Computed values

formula & system & theory & remark & result \\
\hline
clean NiSi(010) surface (indexed in Pnma with b as the shortest axis) & Cl atom (bonded to Si of the surface; one of 2 alike) of reacted Si2Cl6 (split into Cl4Si2 (on Ni and Si) and 2 × Cl (on Si)), coverage = 0.89/nm2 & r2SCAN+rVV10 & the thin slab distorts; the surface is metastable, as it has a lower form; other products may be lower & Cl–Si bond length to the surface 2.14 Å; vertical distance above the highest heavy atom of the adsorbate-free surface 1.8 Å \\
cyclic CCCHCHCHCH adsorbed on the Mo(321) surface & - & rev-vdW-DF2 & - & net charge of the adsorbed species by Bader analysis -1.57 e; work function change upon adsorption at one adsorbate per 1.11 nm² -0.40 eV; top harmonic vibrational frequency of the adsorbed species 3068 cm^-1 \\